Q: What does DFT (r2SCAN) give for F in fcc Rh (at the Σ3 (111)[1-10] coherent twin STGB) (sitting substitutionally on Rh positions, solute excess counted as 1.33 solute atoms per nm²)?
A: The d_min(F-Rh) is 2.33 angstrom, the Bader charge of the F solute is -0.69 e and the GB expansion along the plane normal, referenced to the clean GB is -0.01 angstrom.